Simulation summary

Compound  Space group  Case  Method  Remark  ΔEf [eV atom⁻¹]
trigonal Ga2GeO6Zn  No. 164  -  r2SCAN+D3(BJ)-ATM  -  -1.77
Ti3Ag  Pm-3n  -  r2SCAN-L  -  0.06
YScCuIn  F-43m  -  HSE06  doubtful: it includes the strain energy of another functional's geometry  -0.41
Zr4CN3  Pm  -  r2SCAN  -  -1.39
Fe2Co  P-3m1  -  r2SCAN  -  -0.17
rhombohedral AgGa2NaO4  No. 166  superlattice with 1/1 periodicity  MACE-MPA-0 (machine-learned potential)  -  -1.53
monoclinic Al2Cu2SSeTe2  No. 5  -  PET-OMat-S (machine-learned potential)  -  -0.49
cubic Cs3FO4Te  No. 215  -  r2SCAN+D4  -  -1.84